r2SCAN gives InCoTi (space group P-62m, No. 189) a N(E_F) of 0.60 per eV per atom. r2SCAN predicts that Sc11Mg9Pt4 (space group Cmmm) has a N(E_F) of 0.91 per eV per atom. r2SCAN gives τ-Ni21Ta2B6 a N(E_F) of 0.64 per eV per atom. r2SCAN predicts that Zn2CuNi (space group Pmmn, No. 59) has a N(E_F) of 0.37 per eV per atom. r2SCAN gives AgS (space group Cmcm, No. 63) a N(E_F) of 0.31 per eV per atom. r2SCAN predicts that FeMnTaHf (space group P4mm, No. 99) has a N(E_F) of 0.25 per eV per atom. r2SCAN predicts that LaCo3Si7 (space group R-3c) has a N(E_F) of 0.17 per eV per atom. r2SCAN gives Ni3Pb2S2 (space group R-3m) a N(E_F) of 0.46 per eV per atom. r2SCAN gives Au3Pt2Pd6 (space group P-1, No. 2) a N(E_F) of 1.00 per eV per atom. r2SCAN gives GaCo2Y6 (space group Immm, No. 71) a N(E_F) of 0.65 per eV per atom. r2SCAN predicts that Rh4Cu5 (space group I4/mmm) has a N(E_F) of 1.09 per eV per atom. r2SCAN predicts that Ni6MgSi6 (space group P6/mmm, No. 191) has a N(E_F) of 0.36 per eV per atom. r²SCAN+rVV10 gives Bi2NiLa (space group P4/nmm, No. 129) a N(E_F) of 0.73 per eV per atom. r²SCAN+rVV10 gives HgCs3Br6 (space group Cmc2_1, No. 36) a N(E_F) of 0.044 per eV per atom. r2SCAN gives PtIrO4 (space group P2/m) a N(E_F) of 0.25 per eV per atom. r2SCAN gives VTa2 (space group Cmcm, No. 63) a N(E_F) of 0.52 per eV per atom. r2SCAN predicts that Hf2CaN3 (space group Immm, No. 71) has a N(E_F) of 0.32 per eV per atom. r2SCAN gives PtRh5 (space group P4/mmm, No. 123) a N(E_F) of 1.36 per eV per atom. r2SCAN gives MnGa (space group R-3m) a N(E_F) of 0.54 per eV per atom. r2SCAN predicts that In11MgSr (space group C2/m, No. 12) has a N(E_F) of 0.40 per eV per atom. r2SCAN gives In3NbHf4 (space group P4/mmm, No. 123) a N(E_F) of 0.55 per eV per atom. r2SCAN gives CaLa4Y15 (space group P4/mmm) a N(E_F) of 0.92 per eV per atom. r2SCAN gives Sc2TeSe (space group P-6m2) a N(E_F) of 0.59 per eV per atom. r²SCAN+rVV10 gives AuTlFr2Cl6 (space group Fm-3m, No. 225) a N(E_F) of 0.27 per eV per atom.